DFT results

- the reaction HCl* → Cl* + H* on Mo(110) precovered with 5.3 C per nm², 1.12 nm² cell: optB88-vdW//rev-vdW-DF2 (remark: the same calculation in rev-vdW-DF2 missed its lab check on clean surfaces' barriers; the surface itself rearranges; the layer rearranges into a lower form than its reference; the layer has a lower arrangement that the search missed; the saddle is mainly another motion than the bond's breaking) E_a of the reverse step, with the products adsorbed apart as the reference 2.64 eV